Calculated properties

Ca2AgO3 [C2/m, #12] by r²SCAN => mean distance from Ag to its 4 nearest neighbours 2.244 Å